1. Si on C's site near the interface of SiO2 on 4H-SiC(11-20), 2.0 Å into the 4H-SiC from interface 1, at a site bonded to 4 Si: hybrid DFT (HSE06) (remark: one site in one model; includes a wider rearrangement of the stack; this method missed its lab check) vertical charge transition level (charge +2 to +1) above the valence-band maximum of 4H-SiC 1.29 eV, E_rel (q: +2 → +1, after the vertical transition) 0.56 eV, vertical charge transition level (charge +1 to +2) above the valence-band maximum of 4H-SiC 0.25 eV, E_rel (q: +1 → +2, after the vertical transition) 0.48 eV, mass-weighted structural difference between the equilibrium geometries in charge states +2 and +1 1.5 amu^½ Å